First-principles data

[PBE+D3(BJ)] LuAgPF in R3m: D_calc = 8.436 g/cm^3, mean NN distance = 2.432 Å, lattice constant a = 4.104 Å, c = 13.47 Å, avg. NN distance at the P site (6 neighbors) = 2.651 Å